hybrid DFT (HSE06) run on carbon (space group #227), Pt_C, charge -2, spin 1, about C3v symmetry, nucleus: C with 4 C at 1.51 to 1.56 Å, 3.86 Å from the atom with the most spin, mean of 3 alike (remark: the ground state is unsure) finished: ¹³C Fermi contact term a = 7.49 MHz, ¹³C anisotropic hyperfine parameter b (A∥ = a + 2b) = 0.66 MHz, Voronoi spin population of the atom = 0.009 electrons, s contribution to the site's PAW-sphere spin magnetisation = 0.002 electrons, atomic p spin population ρp (PAW sphere) = 0.006 electrons
r²SCAN on HSE06 geometries run on 4H-SiC (space group P63mc), C on Si's site next to Mg on Si's site, 4H polytype, charge +1, spin 3/2, on the hexagonal site of Si and the quasi-cubic site of Si, about Cs symmetry, nucleus: C with 3 Si at 1.85 to 1.86 Å and 1 Mg at 2.13 Å, 3.15 Å from the atom with the most spin, mean of 2 alike (remark: in a test radical the isotropic part was over 25% off the all-electron value) finished: ¹³C Fermi contact term a = 20.9 MHz, ¹³C anisotropic hyperfine parameter b (A∥ = a + 2b) = 12.7 MHz